Computed values

[r²SCAN] am-InGaZnO4, In atom (bonded to 5 O at 2.09 to 2.24 Å), defect-free, melt-quenched sample 7 (remark: such values missed their lab check, which had only other elements; a learned potential made the glass): quadrupole coupling C_Q of ¹¹⁵In = -156 MHz, field-gradient asymmetry η = 0.44